B2 NiGa (Pm-3m), on the lattice of NiAl | SCAN | DOS within ~0.2 eV of EF 0.406 states/eV per atom | Fermi-surface average of vF 7.270 10⁵ m/s | max. atomic spin moment ms 0.000 μB
orthorhombic SnSr (Cmcm, orthorhombic) | PBEsol | DOS within ~0.2 eV of EF 0.498 states/eV per atom | G_VRH 22.67 GPa | E_VRH 56.26 GPa | Hill-averaged Poisson ratio 0.241 | longitudinal sound velocity vl (polycrystalline) 3.614 km/s | speed of sound (shear waves, polycrystal) 2.111 km/s
hexagonal GeS (P-6m2, hexagonal) | r²SCAN | DOS within ~0.2 eV of EF 0.267 states/eV per atom | Fermi-surface average of vF 7.140 10⁵ m/s
tetragonal PtCu2W (P4/mmm, tetragonal) | LDA | DOS within ~0.2 eV of EF 1.195 states/eV per atom | Fermi-surface average of vF 2.794 10⁵ m/s
hexagonal Nb2TaN3 (P-6m2, hexagonal) | r²SCAN | DOS within ~0.2 eV of EF 0.061 states/eV per atom
trigonal CuGa2 (P-3m1, trigonal), on the lattice of Al2Cu | SCAN | DOS within ~0.2 eV of EF 0.263 states/eV per atom | Fermi-surface average of vF 11.02 10⁵ m/s
tetragonal AlRhCuNb (P4mm, tetragonal) | r²SCAN | DOS within ~0.2 eV of EF 0.591 states/eV per atom | Fermi-surface average of vF 4.212 10⁵ m/s | direction-averaged Drude plasma frequency 5.029 eV | in-plane Drude plasma frequency 5.464 eV | ħω_p,c 4.021 eV | direction-averaged resistivity scaling figure of merit (ρ0λ) 10.30 10⁻¹⁶ Ω m²
hexagonal HfB2 (P6/mmm, hexagonal), on the lattice of TiB2 | r²SCAN | DOS within ~0.2 eV of EF 0.087 states/eV per atom | direction-averaged Drude plasma frequency 5.094 eV | in-plane Drude plasma frequency 5.256 eV | direction-averaged resistivity scaling figure of merit (ρ0λ) 20.43 10⁻¹⁶ Ω m² | basal-plane ρλ 18.88 10⁻¹⁶ Ω m² | ρλ product along [001] 24.45 10⁻¹⁶ Ω m²